Calculated properties

| crystal | space group | case | theory | remark | result |
|---|---|---|---|---|---|
| C | Fd3̄m, cubic | relaxed [100] tensile loading at a fixed hydrostatic pressure of 4 GPa, with the pressurized crystal as the stress and strain reference | HSE06 on r²SCAN geometries | past the first instability in r2SCAN; on a coarse k-mesh that may miss the band edges | bandgap at the r2SCAN peak stress 0.87 eV |
| interstitially incorporated Cu in amorphous Zr₆₁Ni₃₉ | - | initial guess: largest voids, structure relaxed, mean across sites | RPBE on r²SCAN geometries | not checked against measurements; a learned potential made the glass; some hops end in hardly any well | formation energy of the saddle-point configuration of the lowest-barrier hop, with μ_Cu = E(bulk Cu) 0.64 eV |
| bare Cu(111) slab | - | surface Cu atom (bonded to 9 Cu, and to Cl of the adsorbate; 0.1 Å above the adsorbate-free surface's top heavy atom; one of 2 alike) beside intact adsorbed SbCl3, adsorbed at an areal density of 1.14/nm² | r²SCAN+rVV10 | at best metastable, as a reacted form is lower | shortest Cu–Cu bond 2.51 Å; length of the longest copper–copper bond 2.58 Å; Cu–Cl(ads) bond length 2.53 Å |
| the gas-phase dissociative electron attachment e⁻ + SbH2(NCO) → SbH2 + NCO⁻ | - | - | r²SCAN-D4//ωB97X-D3(BJ) | not checked against measurements | thermochemical threshold at 0 K -0.30 eV |
| Ru1 Si1 | Pm3̄m, cubic | point defect Al_Ru | RPBE + defect scattering theory | not checked against measurements | dρ_0/dc (c → 0) 3.63 μΩ cm per at.% |
| third intermediate in the aqueous cleavage of the Si-O bond of SiF2-O in the ring SiF2O(SiH2O)4 (a cluster model of SiO2) by acid hydrolysis with H3O⁺ | - | 3 further explicit waters, etchant at 1 mol/L, associative path; at this point: adduct | B3LYP-D4/C-PCM | - | d(Si–O) for the bond to the leaving group 1.917 Å |
| initially bare Si(100), with buckled dimers (p(2×2)), after adsorbing 13.5 Br per nm² | - | 1.18 nm² cell | r²SCAN+rVV10 | a rebuilt layer, which a real surface needn't reach | total number of ruptured back bonds in the cell 9 |
| aqueous cleavage of the Si-O bond of Si(OH)3-OAl(OH)3⁻ (a cluster model of a silicate of Al) by F⁻ | - | with 3 extra explicit water molecules and 1 M etchant, via an associative route other than the lowest route identified | r²SCAN-D4/SMD//B3LYP-D4 | this method missed its lab check; continuum solvation is poor at so high a charge; the metal has fewer neighbors than in many solids, so may react far more easily than its film; the metal may hold too few waters; forms with a further bridge, which can be much lower, were left out | Gibbs energy of activation at 25 °C taken as the largest increase from the reactants or any preceding minimum 89.4 kJ/mol |
| α-phase Al₂O₃(0001) surface after hydroxylation, with an areal density of bridging OH of 15.3 nm⁻² | - | reaction O-H* + SiH(NMe2)3 → O-SiH(NMe2)2* + HNMe2 (first ligand exchange), 1.37 nm² simulation cell | r²SCAN+rVV10 | this method missed its lab check on barriers | ETS relative to separated reactants 0.68 eV; Ea,rev (from adsorbed products) 1.81 eV |
| F_i in a-In-Ga-Zn-O (In:Ga:Zn = 4:1:1) | - | fluoride site at q = -1, F–In bond lengths 2.09 and 2.13 Å, Fermi level at the CBM, referenced to ½F₂ | hybrid DFT (HSE06) | a learned potential made the glass; not checked against measurements; one site in one model | E^f (q = -1) -3.41 eV |
| amorphous HfO₂ with 6.7×10¹⁴ OH/cm² | - | dichlorobis(cyclopentadienyl)hafnium adsorbed on a full inhibitor layer of bis(dimethylamino)dimethylsilane (bound by SiMe2(NMe2)2 + H* → SiC4H12N* + C2H7N; 1.7 per nm²), less one molecule per cell,, 1.19 nm² periodic slab model | ωB97M-V//r²SCAN+rVV10 | not checked against measurements; one patch of a glass that a learned potential made | adsorption energy for molecular (undissociated) adsorption, negative if favorable -1.46 eV |
| melt-quenched amorphous InGaZnO₄ (quench rate 270 K/ps) | - | Ga atom (bonded to 5 O at 1.84 to 2.11 Å), defect-free, melt-quenched sample 4 | r²SCAN with semicore states | such values missed their lab check; a learned potential made the glass | C_Q(⁷¹Ga) -20.9 MHz |
| regular Si-Si bond with added 2 H near the interface of Si4O5N2 on Si(001) | - | 1.0 Å from interface 1 on the Si side | DFT (r2SCAN) | one site in one model; not checked against measurements | EB (positive = exothermic binding) from 2 atomic H, same charge +2 on both sides of the reaction 5.84 eV; EB (positive = exothermic binding) from 2 atomic H, same charge 0 on both sides of the reaction 4.73 eV; binding energy (positive if bound) relative to 2 free H atoms (Fermi level at the VBM of Si) 4.73 eV; binding energy (positive if bound) relative to 2 free H atoms (Fermi level at mid-gap of Si) 4.73 eV; binding energy (positive if bound) relative to 2 free H atoms (Fermi level at the CBM of Si) 4.73 eV |
| amorphous 1:3:2 indium-gallium-zinc oxide | - | H atom (of a hydroxyl; nearest O at 0.967 and 2.35 Å; its O has Zn at 2.03 Å (which has 5 O), In at 2.11 Å (6 O), Zn at 2.23 Å (6 O)) at interstitial H (charge +1; as a hydroxyl; nearest metals Zn at 2.4 Å, In at 2.4 Å, Zn at 2.5 Å, Zn at 2.7 Å and Zn at 2.7 Å) | DFT (r2SCAN) | such values missed their lab check, which had only other elements; a learned potential made the glass | ²H quadrupolar coupling constant (C_Q) 0.297 MHz; electric-field-gradient (EFG) asymmetry η 0.05 |
| isolated neutral K–Re atom pair | - | pair potential normalized to the Coulomb repulsion of the bare nuclei, lowest electronic state obtained | scalar-relativistic r²SCAN | not checked against measurements | screening function at r = 0.3 Å 0.120; screening function at r = 0.35 Å 0.0933; screening function at r = 0.4 Å 0.0734; screening function at r = 0.45 Å 0.0580; screening function at r = 0.5 Å 0.0463; screening function at r = 0.6 Å 0.0307 |
| electron-induced loss of a singly charged hydrogen cation from gas-phase CoH(CO)₄ leaving neutral Co(CO)₄ and 2 free electrons | - | - | B2GP-PLYP-D3(BJ)//ωB97X-D3(BJ) | not checked against measurements; the double hybrid and the other functionals disagree; spin-contaminated | thermochemical threshold at 0 K 17.55 eV |
| α-AlF₃ | R3̄c, rhombohedral | point defect Tiᵢ | hybrid DFT (HSE06) | a lower state may be missing; the guest may have taken a host atom's site; less sure for a partly filled d or f shell; the carriers may be the host's own; a charge may not be stable; the host's gap may be too narrow; this method missed its lab check | ε(3+/4+) − Ev 1.81 eV; Ec − ε(3+/4+) 8.73 eV |
| I in place of one Si atom in the top plane of the Si-terminated NbSi2(10-12) surface | - | I relaxes off the site | r²SCAN+rVV10 on rescaled rev-vdW-DF2 geometries | the same calculation in rev-vdW-DF2 missed its lab check on pure metals | energy to replace one silicon atom with iodine, referred to gaseous HI less half a molecule of H₂ and to solid silicon -1.31 eV; segregation energy E_seg with respect to the same type of site at a depth of 4.1 Å (negative if this site is favoured) -4.59 eV |
| β-Si₃N₄(0001) (6.0 NH₂/nm², 6.0 NH/nm²) | - | N atom (in BClH2N; bonded to 2 H and B; donating an H bond to N) of the adsorbed product of the step N-BCl2* + NH3 → N-BCl(NH2)* + HCl (earlier: BCl3 binds at N-H and loses Cl as HCl), adsorbed at an areal density of 0.67/nm² | PBEsol ΔSCF on r²SCAN+rVV10 geometries | not checked against measurements; the product may have lower forms | N 1s binding energy shift relative to N bonded to 3 H in gas-phase NH₃ -3.02 eV |
| gas-phase reaction MnCp(CO)2(py) → MnCp(CO)(py) + CO | - | py: pyridine | PBE0-D3(BJ) | this method missed its lab check; a ground state's spin is unsure | bond dissociation enthalpy (BDE) at 298 K 153.3 kJ/mol; ΔS_rxn at 298 K and 1 bar 184 J/(mol K) |
| a parallel bilayer of MoSe2 in AbA AbA stacking | - | at -1% biaxial strain, sites lettered from the bottom, anions in capitals | r²SCAN+rVV10 | not checked against measurements | energy relative to AbA BcB stacking 68.82 meV per unit cell; vdW gap d_vdW (atomic plane to atomic plane) 3.869 Å |
| the gas-phase ion-pair formation e⁻ + CrF3 → CrF2⁺ + F⁻ + e⁻ | - | - | CCSD(T)//ωB97X-D3(BJ) | not checked against measurements | thermochemical threshold at 0 K 11.17 eV |
| niccolite (NiAs) | - | after r2SCAN structural relaxation | LAK | the lattice has imaginary phonons at 295 K in one or more functionals | product of bulk resistivity and electron mean free path for current along a, with constant mean free path 9.43 ×10⁻¹⁶ Ω m²; resistivity–mean free path product for transport along c, constant-λ approximation 8.02 ×10⁻¹⁶ Ω m²; product of bulk resistivity and electron mean free path ρ0λ (constant λ, conductivity averaged over directions) 8.91 ×10⁻¹⁶ Ω m² |
| gas-phase negative ion formation via e⁻ + PF₅ → PF₄ + F⁻ | - | - | CCSD(T)//ωB97X-D3(BJ) | not checked against measurements | thermochemical threshold at 0 K 2.35 eV |
| methyl-functionalized amorphous SiO₂ (model of SiOCH) with 2.8 Si-CH₃/nm² and 1.4 OH/nm² | - | reaction O-H* + HfCp(NMe2)3 → O-Hf(C5H5)(NMe2)2* + HNMe2 (HfCp(NMe2)3 = (cyclopentadienyl)tris(dimethylamido)hafnium), 1.45 nm² periodic slab model | r²SCAN+rVV10 | one patch of a glass that a learned potential made; the slab may have a lower form | length of the new Hf-O bond in the product 1.99 Å |
| Ga₂O₃ in the amorphous phase | - | O atom (bonded to 3 Ga; 2.76 Å from the defect) at an O vacancy holding one H (charge +1; as H on metal; the missing O was bonded to 3 Ga; nearest metals Ga at 1.7 Å, Ga at 1.9 Å, Ga at 2.1 Å, Ga at 3.3 Å and Ga at 3.4 Å) | DFT (r2SCAN) | such values missed their lab check; a learned potential made the glass | C_Q (e²qQ/h) of ¹⁷O 5.91 MHz; electric-field-gradient (EFG) asymmetry η 0.38 |
| 2H-WSe₂ | - | point defect P_Se | r²SCAN+rVV10 with HSE06 band edges + a hydrogenic model with r²SCAN's band mass | this method missed its lab check | ε(1-/0) − Ev 0.09 eV; Ec − ε(1-/0) 1.41 eV |
| fluorinated wurtzite ZnO(10-10), with 11.9 F per nm² | - | surface Zn atom (bonded to 3 O and F, and to O of the adsorbate; 2.5 Å below the adsorbate-free surface's top heavy atom) beside reacted HCOOH (split into CHO2 (on Zn) and H (on O)), adsorbed at an areal density of 0.75/nm² | r²SCAN ΔSCF on r²SCAN+rVV10 geometries | its lab check passed, but had no case like this; the surface is metastable, as it has a lower form; its calibration, in a metal, may not carry over; other products may be lower | Zn 2p3/2 XPS binding energy referred to the vacuum level of the surface before adsorption and calibrated to a single measured peak 1028.40 eV |
| amorphous Ga-Zn oxide (Ga:Zn = 1:2) | - | O atom (bonded to 4 Zn; 3.41 Å from the defect) at an O vacancy (charge 0; the missing O was bonded to 1 Ga and 3 Zn; nearest metals Zn at 1.5 Å, Ga at 1.7 Å, Zn at 2.0 Å, Zn at 3.1 Å and Zn at 3.2 Å) | DFT (r2SCAN) | such values missed their lab check; a learned potential made the glass | C_Q (e²qQ/h) of ¹⁷O 2.91 MHz; electric-field-gradient (EFG) asymmetry η 0.56 |
| bare Ru(0001) | - | full inhibitor layer of 1,3-diisopropylimidazol-2-ylidene (bound by IiPr → C9H15N2* + ½ H2), 1.57 nm² cell, 1.9 molecules per nm² | r²SCAN+rVV10 | - | mean nitrogen-ruthenium bond length to the surface 2.21 Å; mean carbon-ruthenium bond length to the surface 2.23 Å; mean net Bader charge of the largest adsorbed fragment per molecule -0.70 e; change in surface dipole moment per simulation cell from the uninhibited surface (positive when its positive end faces outward) 2.19 e Å |
| the reaction Al(CH3)3F* + MoO2F* → Al(CH3)2F* + MoO2(CH3)F* on Mo(110) | - | - | harmonic transition-state theory on rev-vdW-DF2 | this method missed its lab check on barriers; a pose with a barely broken bond is lower; close to its periodic image, so may depend on the cell's size; only an estimate, as no saddle converged | log10 of the backward rate constant in site⁻¹ s⁻¹ at 300 °C and unit coverages 6.4 |
| ZrO₂ in the tetragonal P42/nmc phase with 6.25% titanium substitution on the cation sublattice | - | in-plane lattice fixed to the polar phase's (111) plane at -1% biaxial strain, most stable orientation of this phase, one Zr₃₀Ti₂O₆₄ special quasirandom structure | DFT (r2SCAN) | the same calculation in r2SCAN+rVV10 missed its lab check; the tetragonal cell is distorted, and is tetragonal only on average | mean static k value at fixed strain 52.4; strain-clamped static relative permittivity normal to the film, c axis at about 55° to the normal 63.5; lowest principal clamped static permittivity ε^S 18.8; intermediate principal static dielectric constant at constant strain 53.2; highest principal static k value at fixed strain 85.1 |